a C dangling bond (backed by three C, a C on a Si site of the top layer) near the interface of SiO2 on the polar faces of 4H-SiC (model 4), 0.9 Å into the 4H-SiC from interface 1, the Si face, (0001), of 4H-SiC against SiO2, total charge 0, reaction: C• + HCl → C-Cl + H / HSE06 + transition-state theory with a kT/h prefactor (remark: one path at one site in one model; not checked against measurements) / log10 of the zero-point-corrected forward rate per second (at 125 °C): -2.9 / log10 of the zero-point-corrected forward rate per second (at 400 °C): 3.8 / log10 of the zero-point-corrected reverse rate per second (at 125 °C): 9.8 / log10 of the zero-point-corrected reverse rate per second (at 400 °C): 11.3
a Ge dangling bond (backed by three O) near the interface of GeO2 on Ge(001), 3.7 Å into the amorphous GeO2 from interface 2, total charge +1, reaction: Ge-H + H on an anion → bare Ge + H2 / HSE06 + transition-state theory with a kT/h prefactor (remark: one path at one site in one model; not checked against measurements) / log10 of the zero-point-corrected forward rate per second (at 125 °C): -4.2 / log10 of the zero-point-corrected forward rate per second (at 400 °C): 3.0
non-defect In-O bond near the interface of a-In2O3 covered by a-HfO2, 1.1 Å into the amorphous In2O3 from interface 2, total charge 0, reaction: In-O + H2 → In-H + H-O / RPBE + transition-state theory with a kT/h prefactor (remark: one path at one site in one model; an end point may not be fully relaxed; not checked against measurements) / log10 of the zero-point-corrected forward rate per second (at 125 °C): 9.6 / log10 of the zero-point-corrected forward rate per second (at 400 °C): 11.2 / log10 of the zero-point-corrected reverse rate per second (at 125 °C): 7.6 / log10 of the zero-point-corrected reverse rate per second (at 400 °C): 10.0
regular O site near the interface between amorphous InGaZnO4 and amorphous HfO2 on top of it, 0.7 Å into the amorphous InGaZnO4 from interface 1, total charge +1, reaction: O-H → H on another O, sought towards the channel's middle / HSE06 + transition-state theory with a kT/h prefactor (remark: one path at one site in one model; not checked against measurements) / log10 of the zero-point-corrected forward rate per second (at 125 °C): 5.4 / log10 of the zero-point-corrected forward rate per second (at 400 °C): 8.7 / log10 of the zero-point-corrected reverse rate per second (at 125 °C): 5.5 / log10 of the zero-point-corrected reverse rate per second (at 400 °C): 8.8
oxygen vacancy near the interface of a HfO2/SiO2 bilayer on (001)-oriented Si0.75Ge0.25 strained to the lattice parameter of Si, 1.2 Å into the amorphous SiO2 from interface 1, the upper (001) face of Si0.75Ge0.25 against SiO2, total charge +1, reaction: among the atoms of Si-H-Si, a step that breaks Si-H and forms O-H / r2SCAN + transition-state theory with a kT/h prefactor (remark: one path at one site in one model; a more direct path may be much lower; not checked against measurements) / log10 of the zero-point-corrected forward rate per second (at 125 °C): -20.4 / log10 of the zero-point-corrected forward rate per second (at 400 °C): -6.6
V_N near the interfaces of Si3N4 on polar-terminated GaN, 5.3 Å into the amorphous Si3N4 from interface 2, the N face, (000-1), of GaN against Si3N4, total charge +2, reaction: H in the N vacancy → the vacancy + H on a nearby anion / HISS + transition-state theory with a kT/h prefactor (remark: one path at one site in one model; a route with other bond changes is lower; not checked against measurements) / log10 of the zero-point-corrected forward rate per second (at 125 °C): -19.5 / log10 of the zero-point-corrected forward rate per second (at 400 °C): -6.0 / log10 of the zero-point-corrected reverse rate per second (at 125 °C): -12.6 / log10 of the zero-point-corrected reverse rate per second (at 400 °C): -1.9
three-coordinated Ge defect (2 × Ge, 1 × O neighbors) near the interface of Ge(001) with Al2O3, 0.3 Å into the Ge from interface 2, the lower (001) face of Ge against Al2O3, total charge +1, reaction: among the atoms of Ge-H + H in a bond of the channel, a step that breaks Ge-H, Ge-H, Ge-H and O-Al and forms Ge-H, Ge-Ge and O-H / HSE06 + transition-state theory with a kT/h prefactor (remark: one path at one site in one model; a more direct path may be much lower; not checked against measurements) / log10 of the zero-point-corrected forward rate per second (at 125 °C): 9.6 / log10 of the zero-point-corrected forward rate per second (at 400 °C): 11.2 / log10 of the zero-point-corrected reverse rate per second (at 125 °C): -17.2 / log10 of the zero-point-corrected reverse rate per second (at 400 °C): -4.6
a Si dangling bond (backed by three Si) near the interface of SiO2 on Si0.75Ge0.25(001) strained to Si, 0.8 Å into the Si0.75Ge0.25 from interface 2, total charge 0, reaction: Si• + H2 → Si-H + H / LC-ωPBE + transition-state theory with a kT/h prefactor (remark: one path at one site in one model; the released atom ends up bonded, not free; an end point may not be fully relaxed; the same calculation in HSE06 missed its lab check) / log10 of the zero-point-corrected forward rate per second (at 125 °C): -0.2 / log10 of the zero-point-corrected forward rate per second (at 400 °C): 5.4
V_N near the interfaces of Si3N4 on polar-terminated Al0.25Ga0.75N, 3.4 Å into the amorphous Si3N4 from interface 1, the metal face, (0001), of Al0.25Ga0.75N against Si3N4, total charge +2, reaction: H in the N vacancy → the vacancy + H on a nearby anion / r2SCAN + transition-state theory with a kT/h prefactor (remark: one path at one site in one model; not checked against measurements) / log10 of the zero-point-corrected forward rate per second (at 125 °C): -4.8 / log10 of the zero-point-corrected forward rate per second (at 400 °C): 2.7 / log10 of the zero-point-corrected reverse rate per second (at 125 °C): -7.3 / log10 of the zero-point-corrected reverse rate per second (at 400 °C): 1.2
near-interfacial V_O in an amorphous HfO2/In3GaZn2O8 bilayer, both layers amorphous, 6.0 Å into the amorphous HfO2 from interface 2, total charge +2, reaction: H in the O vacancy + H on a nearby anion → the vacancy + H2 / HISS + transition-state theory with a kT/h prefactor (remark: one path at one site in one model; not checked against measurements) / log10 of the zero-point-corrected forward rate per second (at 125 °C): -11.6 / log10 of the zero-point-corrected forward rate per second (at 400 °C): -1.3 / log10 of the zero-point-corrected reverse rate per second (at 125 °C): 6.5 / log10 of the zero-point-corrected reverse rate per second (at 400 °C): 9.4
near-interfacial V_O in an amorphous Al2O3/InGaZnO4 bilayer, both layers amorphous, 1.5 Å into the amorphous InGaZnO4 from interface 1, total charge +2, reaction: H in the O vacancy + H on a nearby anion → the vacancy + H2 / r2SCAN + transition-state theory with a kT/h prefactor (remark: one path at one site in one model; not checked against measurements) / log10 of the zero-point-corrected forward rate per second (at 125 °C): -2.7 / log10 of the zero-point-corrected forward rate per second (at 400 °C): 3.9
N dangling bond (back-bonded to two Si) near the nitrided SiO2/Si(110) interface, 0.3 Å into the amorphous SiO2 from interface 2, total charge +1, reaction: N-H + H in a bond of the channel → bare N + H2 / HISS + transition-state theory with a kT/h prefactor (remark: one path at one site in one model; a route with other bond changes is lower; not checked against measurements) / log10 of the zero-point-corrected forward rate per second (at 125 °C): -19.6 / log10 of the zero-point-corrected forward rate per second (at 400 °C): -6.1